DFT results

PET-OMAD-S (machine-learned potential) gives Zn₃Au₂Rh in P4/mmm a volume per atom of 14.5 Å³ per atom.
GGA-PBEsol predicts that CoMoTa₂ in P4/mmm has a volume per atom of 15.1 Å³ per atom.
PET-MAD-S 1.6 (machine-learned potential) predicts that WNb₅ in C2/m has a volume per atom of 17.8 Å³ per atom.
MACE-MPA-0 (machine-learned potential) gives AgCoHf₄ in P4/mmm a volume per atom of 19.1 Å³ per atom.
GGA-PBEsol gives Sr3In4Ge2 in C2/m a volume per atom of 27.5 Å³ per atom.
PET-OMat-S (machine-learned potential) gives Ta3Ru4Al in P4/mmm a volume per atom of 15.4 Å³ per atom.
r²SCAN predicts that Rh2NiAl in Fm-3m has a volume per atom of 12.9 Å³ per atom.
GGA-PBEsol predicts that ordered Cs₂Te₂.₅Se₀.₅ in Cm has a volume per atom of 42.0 Å³ per atom.